orthorhombic magnesium silicon nitride
functional: hybrid DFT (HSE06)
magnetic moment: 0.0 Bohr magnetons per atom

Li1 O4 Pt1 Rh1 (#74)
functional: DFT (r2SCAN)
calculated band gap: 1.4 eV

Au3 Lu1 O6 (#12)
functional: DFT (r2SCAN)
magnetic moment: 0.0 Bohr magnetons per atom

Ni1 Ru1 Sc2 (#225)
functional: revTPSS
density: 6.62 g/cm³
DOS at the Fermi level: 0.43 per eV per atom

lead molybdenum oxide (#141)
functional: hybrid DFT (HSE06)
calculated E<sub>g</sub>^dir: 3.97 eV

ReRuAl (P4mm)
functional: DFT (r2SCAN)
V/N: 14 A^3/atom

Al6 Si2 Zn1 (#12), (11-3)-oriented surface
functional: r²SCAN+rVV10
workfunction: 4.2 eV

LiBeSb (P63mc)
functional: r²SCAN+rVV10
ΔH<sub>f</sub>: -0.3 eV/atom

ordered Sb<sub>2</sub>Se<sub>2.5</sub>S<sub>0.5</sub> (#11), (301)-oriented surface
functional: r²SCAN+rVV10
E<sub>surf</sub>: 0.3 J/m2

O4 Ti2 V1 (#43)
functional: r²SCAN+U
density: 4.71 g/cm³
ΔE vs. competing phases: 49 meV/atom

LiMg4Cd2Ga (I4/mcm), (001) surface
functional: DFT (r2SCAN)
workfunction: 3.7 eV

theta-aluminum(III) oxide
functional: DFT (r2SCAN)
magnetic moment: 0.0 Bohr magnetons per atom

Ba1 Hf6 N9 Sr2 (#162), wavelength: 633, thickness: 10
functional: PBEsol, for the best-conducting or the mean polarisation
lowest plasmon energy for the most conductive or the average polarisation: 1.71 eV

calcium dioxide (#139)
functional: r²SCANh
calculated E<sub>g</sub>^dir: 4.62 eV
density: 3.35 g/cm³
ΔE vs. competing phases: 85 meV/atom
experiment: density 3.23 g/cm³

BaSrGaTaO6 (F-43m)
functional: PBE0
static dielectric constant ε<sub>0</sub>: 32

La2 Mg2 Y1 (#139)
functional: anisotropic Eliashberg theory in PBEsol
critical temperature within the anisotropic Migdal–Eliashberg formalism: 3.7 K